interstitial H in amorphous In-W oxide (In:W = 5:1), charge -1, with H bonded to In at 1.74 Å, and 2.41 Å from the nearest O | DFT (r2SCAN) (remark: a learned potential made the glass; this method's wavenumbers just missed their lab check) | maximum harmonic vibrational wavenumber of H: 1764 cm-1 | Bader charge of H: -0.39 e